Calculated properties

LAK on r²SCAN geometries gives an O atom (bonded to 1 In, 2 Ga and 1 Zn; 2.85 Å from the defect) at interstitial H (charge -1; as H on metal; nearest metals Zn at 1.6 Å, Zn at 1.7 Å, Ga at 2.5 Å, Ga at 2.8 Å and In at 3.5 Å) in non-crystalline InGaZnO₄ (remark: such values missed their lab check; a learned potential made the glass; usually not the lowest form at this charge; includes a lasting rearrangement of the glass) a quadrupole coupling C_Q of ¹⁷O of -2.97 MHz.
HSE06 on r²SCAN+rVV10 geometries gives wurtzite Al₀.₇₅Sc₀.₂₅N alloyed with Y at 8.33% of the cation sites ((0001) film at +1% biaxial strain, one quasi-random Al32Sc12Y4N48 cell) (remark: this method missed its lab check) a computed band gap (counting any defect levels) of 4.36 eV.
rev-vdW-DF2//r²SCAN+rVV10 gives the etch step (*Si)2(*SiF)Si• + HCl(g) → (*Si)2(*SiF)SiCl + H(g) (the dangling bond taking Cl from HCl) on (2×1) Si(100) with one fluorine atom chemisorbed on each atom of the surface dimers (1.18 nm² cell) (remark: not checked against measurements) an adsorption energy before reaction (negative if bound) of -0.29 eV, a reaction energy (from the separated reactants to the separated products) of 0.51 eV, a reaction energy (from the separated reactants to the adsorbed products, before desorption) of 0.47 eV and a desorption energy of the gaseous product of 0.04 eV.
r²SCAN+rVV10 gives the reaction Hf(OiPr)4 → Hf(OiPr)3* + OiPr* (Hf(OiPr)4 = tetraisopropoxohafnium) on clean W(110) surface (1.48 nm² cell) (remark: not checked against measurements) a reaction energy (from the separated reactants to the adsorbed products, with the surface annealed) of -3.89 eV.